Calculated properties

With DFT (r2SCAN), we obtain for Se_As at the Au(001)/GaAs(001) interface (2D concentration of 1.56×10¹⁴ atoms per cm²) (remark: a lone dopant may differ; an idealized interface; this method failed its lab check on Si and Ge) a change in the conduction-band Schottky barrier with dopant segregation (doped − undoped) of -0.31 eV. Calculations on crystalline Ir₃Ag deposited on a-ZrO₂, with 7 interfacial O atoms per nm² with DFT (r2SCAN) (remark: a learned potential made the glass; this method failed its lab check) yield an EWF of 5.792 eV. With r2SCAN+rVV10 with HSE06 band edges, we obtain for a hexagonal Dy(10-10)/tetragonal KAlF₄(001) Schottky contact (remark: this method failed a lab check: a barrier's change between two metals on one substrate; 4f levels left out) a Schottky barrier height for electrons of 1.93 eV and a Schottky barrier height for holes of 7.77 eV. With r2SCAN+rVV10 with HSE06 band edges, we obtain for 1L-SnS on a Cu₃Au(111) electrode (remark: this method failed a lab check: a barrier's change between two contacts, against spectra) a Schottky barrier height for electrons of 1.036 eV and a Schottky barrier height for holes of 1.102 eV. Calculations on R-3 CrCl3(0001) on Pnnm OsAs2(010) with r2SCAN+rVV10 with HSE06 band edges yield a valence band offset Ev(CrCl₃) − Ev(OsAs₂) of -2.28 eV and a conduction band offset Ec(CrCl₃) − Ec(OsAs₂) of 0.38 eV. With r2SCAN+rVV10, we obtain for tetragonal ZrO₂(001) deposited on tetragonal WSi₂(001) (remark: this method missed its lab check) a static εzz of the film (z along the normal) of 21.0. With r2SCAN+rVV10, we obtain for P63/m Ba4Ta2O9(10-12) on F-43m TbNiSb(100) a work of separation W_sep of 1.05 J/m^2, a shortest distance across the interface of 1.85 Å and an interface dipole Δ of -1.79 eV. Calculations on a rutile IrO₂(110)/rhombohedral In₆WO₁₂(12-3-1) Schottky contact with r2SCAN+rVV10 with HSE06 band edges (remark: this method failed a lab check: a barrier's change between two metals on one substrate) yield a Schottky barrier height for electrons of 0.81 eV and a Schottky barrier height for holes of 2.91 eV. With r2SCAN+rVV10 with HSE06 band edges, we obtain for orthorhombic Sr₃GeO(010) on a monoclinic HfZrO₄(001) [ferroelectric hafnia (100)] substrate a valence band offset Ev(Sr₃GeO) − Ev(HfZrO₄) of 5.26 eV and a conduction band offset Ec(Sr₃GeO) − Ec(HfZrO₄) of 0.19 eV. Calculations on Si0.78125Ge0.09375Sn0.125/Si0.625Ge0.25Sn0.125 on Si0.25Ge0.75(001) with HSE06 + SOC yield a valence band offset Ev(Si₀.₇₈₁₂₅Ge₀.₀₉₃₇₅Sn₀.₁₂₅) − Ev(Si₀.₆₂₅Ge₀.₂₅Sn₀.₁₂₅) of -0.147 eV and a calculated energy gap of Si₀.₆₂₅Ge₀.₂₅Sn₀.₁₂₅ of 0.818 eV. With r2SCAN+rVV10, we obtain for tetragonal PbTiO₃(100) deposited on monoclinic ZnAs₂(100) a work of separation W_sep of 0.60 J/m^2, a shortest distance across the interface of 2.04 Å and an interface dipole Δ of -0.35 eV. With r2SCAN+rVV10, we obtain for cubic CoSi(111) deposited on cubic Rb₂PbCl₆(111) (remark: this method failed a lab check: work of separation) a work of separation W_sep of 1.67 J/m^2.